Simulation summary

[r2SCAN+SOC] ordered Ba0.5Sr0.5(10-10) surface in P-3m1, #164, film 7.4 angstroms in thickness: E_vac − EF = 2.37 eV
[hybrid DFT (HSE06)] Ba2Mn3As2O2(100) surface in I4/mmm, #139, film 5.9 angstroms in thickness (remark: not the ground state; doubtful): E_vac − EF = 2.76 eV
[r2SCAN+SOC] Pt3Ag2(10-11) surface in R-3m, #166, film 9.6 angstroms in thickness: E_vac − EF = 4.97 eV
[hybrid DFT (HSE06)] ZrPt8(110) surface in I4/mmm, #139, film 11.9 angstroms in thickness: E_vac − EF = 5.43 eV